We ran r²SCAN on BaCuCrS3 (Cmcm) and found that its electron occupation of the 5p subshell per barium atom is 6.0, its occupied Ba 5p band centre relative to the VBM is -13.16 eV, its electron occupation of the 3d subshell per copper atom is 9.7, its occupied Cu 3d band centre relative to the VBM is -2.29 eV, its electron occupation of the 3d subshell per chromium atom is 4.7 and its occupied Cr 3d band centre relative to the VBM is -2.68 eV. When Ca<sub>4</sub>ZnTa<sub>3</sub>N<sub>8</sub> (R-3m) is calculated with r²SCAN, the average net Bader charge per Ca atom is 1.40 e, the average net Bader charge per Zn atom is 1.16 e, the average net Bader charge per Ta atom is 2.50 e and the average net Bader charge per N atom is -1.78 e. When TiNiRhPd (Pmmm) is calculated with r²SCAN, the size of the Ni NMR quadrupolar coupling C<sub>Q</sub> is 6.22 MHz, the frequency of the uppermost Ni NQR line is 3.11 MHz, the electric field gradient V<sub>zz</sub> at Rh is -7.05 ×10²¹ V/m², the asymmetry parameter of the electric field gradient at Rh is 0.17, the electric field gradient V<sub>zz</sub> at Pd is -5.12 ×10²¹ V/m² and the asymmetry parameter of the electric field gradient at Pd is 0.99. When Na<sub>2</sub>VSiO<sub>4</sub>(CO<sub>3</sub>) (P2<sub>1</sub>/m) is calculated with r2SCAN+U shifted to the HSE06 gap, the refractive index n along [010] at λ = 589 nm is 1.69, the refractive index n for 589 nm light polarised at 33° to the c axis is 1.74 and the refractive index at 589 nm in a direction 35° from the a axis is 1.76. We ran r²SCAN on Hf<sub>2</sub>TiFe (Imm2) and found that its electron occupation of the 5d subshell per hafnium atom is 3.1, its centroid of the occupied Hf 5d PDOS (E<sub>F</sub> = 0) is -2.03 eV, its electron occupation of the 3d subshell per titanium atom is 2.9, its centroid of the occupied Ti 3d PDOS (E<sub>F</sub> = 0) is -1.65 eV, its electron occupation of the 3d subshell per iron atom is 6.9 and its centroid of the occupied Fe 3d PDOS (E<sub>F</sub> = 0) is -1.92 eV. When CuCoCrO<sub>4</sub> (P4<sub>1</sub>22) is calculated with r2SCAN+U, the K/G is 2.45, the P-wave velocity V<sub>P</sub> is 7.18 km/s, the transverse speed of sound is 3.69 km/s, the average acoustic velocity is 4.14 km/s, the Debye temp. is 578 K and the minimal lattice thermal conductivity (k<sub>min</sub>) is 1.8 W/m·K. We ran r2SCAN+U on Sr2La2CuMnO8 (Pmmm) and found that its electric field gradient V<sub>zz</sub> at Mn is 4.48 ×10²¹ V/m², its asymmetry parameter of the electric field gradient at Mn is 0.19, its size of the Mn NMR quadrupolar coupling C<sub>Q</sub> is 35.7 MHz and its frequency of the uppermost Mn NQR line is 10.6 MHz. When CsCl-type YIn is calculated with r²SCAN, the ε<sub>2</sub> at 0.5 eV excluding the intraband (Drude) term is 9.9, the ε<sub>2</sub> at 0.75 eV excluding the intraband (Drude) term is 15, the ε<sub>2</sub> at 1 eV excluding the intraband (Drude) term is 38, the ε<sub>2</sub> at 1.25 eV excluding the intraband (Drude) term is 44, the ε<sub>2</sub> at 1.5 eV excluding the intraband (Drude) term is 34 and the ε<sub>2</sub> at 2 eV excluding the intraband (Drude) term is 25.